Simulation summary

PBEsol run on AuHf3Ru2 (space group P4/mmm, no. 123) (remark: without LO-TO splitting) finished: highest Γ-point phonon frequency = 198 1/cm
PBEsol run on W2MoPt (space group P4/mmm) (remark: without LO-TO splitting) finished: highest Γ-point phonon frequency = 222 1/cm
r²SCAN run on K2O3Pd (space group C2/m, no. 12) (remark: without LO-TO splitting) finished: highest Γ-point phonon frequency = 519 1/cm
r2SCAN+D3(BJ) run on Cu2VS4 (space group P-42m), +1.6% biaxial strain in the (001) plane (remark: without LO-TO splitting) finished: highest Γ-point phonon frequency = 466 1/cm